DFT results

Formula & Symmetry & Case & measured & Theory & Remark & Result \\
\hline
MnCoP & Pnma & (2 1 0)-oriented surface & - & r²SCAN & - & electron work function 4.52 eV \\
In$_{2}$GeSe & I$\bar{4}$2d & - & - & derived from HSE06, and from the study of doping limits (r2SCAN+rVV10, against HSE06's band edges) & - & width of the Fermi-level window between the doping limits 0.81 eV \\
AsSe2 & C2 & - & - & HSE & - & computed minimum direct energy gap 1.28 eV; computed band gap including spin-orbit coupling 1.22 eV \\
Zr$_{2}$Sb$_{2}$H & C2/m & - & - & r2SCAN+rVV10 & - & enthalpy of formation -0.80 eV per atom \\
CuAu-ordered In$_{0.5}$Ga$_{0.5}$Sb & P$\bar{4}$m2 & - & - & r2SCANh & - & total magnetic moment per atom 0.00 μB/atom \\
Fe$_{6}$Ge$_{5}$ & C2/m & - & - & r2SCAN+rVV10 & - & volume per atom 13.0 A^3/atom \\
Li2TaNbO6 & R3 & Hf on Ta's site & - & the study of a defect (r2SCAN, along one configuration coordinate) & - & FWHM of the defect emission band at 300 K 0.73 eV; Huang-Rhys factor of the defect 24.6 \\
RbCeCuTe$_{4}$ & P4/nmm & (1 1 0)-oriented surface & - & r2SCAN+rVV10 & perhaps lowered by a distortion & γ$_{surf}$ 0.50 J/m^2 \\
KLi$_{2}$PTe$_{4}$ & I$\bar{4}$2m & - & - & r2SCAN+rVV10 & - & total magnetic moment per atom 0.00 μB/atom \\
alpha-antimony telluride & - & - & formation enthalpy = -56.5 kJ/mol (rhombohedral, 298 K) & r2SCAN+rVV10 & - & enthalpy of formation -0.13 eV per atom \\
Ni$_{2}$NbBO$_{6}$ & Pnma & (2 1 0)-oriented surface & - & r²SCAN & - & VBM depth below vacuum 5.93 eV \\
SrZrGe$_{2}$O$_{7}$ & P2$_{1}$/c & - & - & HSE & - & total magnetic moment per atom 0.00 μB/atom \\
Nd$_{2}$NCl$_{3}$ & Pbcn & - & - & r2SCAN+rVV10 & - & volume per atom 23.8 A^3/atom \\
Tm$_{2}$AlC & P6$_{3}$/mmc & - & - & r²SCAN & 4f moments left out; the magnetic order is undecided & total magnetic moment per atom 0.05 μB/atom \\
Ga(NH$_{3}$)$_{3}$F$_{3}$ & P2$_{1}$/c & - & - & r2SCAN+rVV10 & - & K$_{0}$ 40 GPa \\
Zr3N4 & Pnma & (101) surface & - & r²SCAN & - & γ$_{surf}$ 1.71 J/m^2 \\
Sc3Se & Pnma & - & - & r2SCAN+rVV10 & - & volume per atom 21.6 A^3/atom \\
ZrCuGa$_{2}$ & P4/mmm & - & - & r²SCAN & - & volume per atom 16.0 A^3/atom \\
Cu$_{16}$Ga$_{15}$SbTe$_{16}$S$_{16}$ & P1 & - & - & r2SCANh & - & volume per atom 22.8 A^3/atom \\
Co$_{2}$Sn$_{3}$Te$_{3}$ & R$\bar{3}$ & - & - & HSE & - & computed minimum direct energy gap 1.09 eV; computed band gap including spin-orbit coupling 1.04 eV \\
Pa$_{15}$SnN$_{16}$ & Im$\bar{3}$m & - & - & GGA-PBEsol & - & enthalpy of formation -1.59 eV per atom \\
TaW$_{8}$ & I4/mmm & - & - & r²SCAN & - & K$_{0}$ 306 GPa \\
CaRu & Pm$\bar{3}$m & treated as non-magnetic & - & r²SCAN & - & mass density 6.01 g cm⁻³; cohesive energy 3.56 eV per atom; D(E$_{F}$) 1.697 per eV per atom \\
Sr$_{9}$Sn$_{3}$O$_{2}$ & P$\bar{3}$m1 & (01$\bar{1}$2)-oriented surface & - & r²SCAN & - & γ$_{surf}$ 0.56 J/m^2 \\